{"compound": "InRh2Te", "space_group": "P2_1/c", "method": "r2SCAN", "formation enthalpy [eV atom⁻¹]": -0.41}
{"compound": "Ti4SmN6", "space_group": "C2/m", "method": "r2SCAN", "formation enthalpy [eV atom⁻¹]": -1.55}
{"compound": "ordered Cd0.8Zn0.2Te", "space_group": "I-4", "method": "r2SCAN", "formation enthalpy [eV atom⁻¹]": -0.56}
{"compound": "Mn2FeZnN", "space_group": "P4/mmm", "method": "r2SCAN", "formation enthalpy [eV atom⁻¹]": -0.28}
{"compound": "NbNaO3", "space_group": "R-3c", "method": "B3LYP", "formation enthalpy [eV atom⁻¹]": -2.76, "experiment": "NbNaO3 (Pbcm): formation enthalpy -1315.9 kJ/mol, or -2.7277 eV/atom (298 K)"}
{"compound": "Sr7Au5", "space_group": "C2/m", "method": "r2SCAN", "formation enthalpy [eV atom⁻¹]": -0.68}
{"compound": "NbZr5C6", "space_group": "C2/m", "method": "r2SCAN", "formation enthalpy [eV atom⁻¹]": -0.95}
{"compound": "In3Ti4", "space_group": "I4/mmm", "method": "r2SCAN", "formation enthalpy [eV atom⁻¹]": -0.24}